DFT results

crystal, system, theory, remark, result
amorphous In-Ga-Zn-O (In:Ga:Zn = 10:1:1), "In atom (bonded to 5 O at 2.01 to 2.31 Å), pristine structure from quench run 5", LAK on r2SCAN geometries, "such values missed their lab check, which had only other elements; a learned potential made the glass", quadrupole coupling C_Q of ¹¹⁵In -324 MHz
amorphous In-Zn mixed oxide with a molar In-to-Zn ratio of 1:3, "In atom (bonded to 5 O; 3.84 Å from the defect) at an O vacancy holding one H (charge -1; as H on metal; the missing O was bonded to 2 In and 2 Zn; nearest metals Zn at 1.9 Å, In at 1.9 Å, Zn at 2.1 Å, In at 2.4 Å and Zn at 2.7 Å)", r²SCAN, "such values missed their lab check, which had only other elements; a learned potential made the glass; it may ionize in a larger cell; metals trap two of the electrons, and in HSE06 such forms are almost never as stable as charge +1", quadrupole coupling C_Q of ¹¹⁵In 204 MHz; field-gradient asymmetry η 0.86
amorphous In-Ga mixed oxide with a molar In-to-Ga ratio of 3:1, "In atom (bonded to 4 O and 1 H; to 5 O without the defect; 1.97 Å from the defect) at an O vacancy holding one H (charge +1; as H on metal; the missing O was bonded to 3 In and 1 Ga; nearest metals In at 2.1 Å, In at 2.1 Å, Ga at 2.4 Å, In at 2.6 Å and In at 3.6 Å)", HSE06 on r2SCAN geometries, "such values missed their lab check, which had only other elements; a learned potential made the glass", quadrupole coupling C_Q of ¹¹⁵In -215 MHz
amorphous In-Ga-Zn-O (In:Ga:Zn = 1:1:2), "In atom (bonded to 6 O at 2.12 to 2.36 Å), pristine structure from quench run 8", r2SCAN with semicore states, "such values missed their lab check, which had only other elements; a learned potential made the glass; the sign means little, as η is near 1", quadrupole coupling C_Q of ¹¹⁵In -166 MHz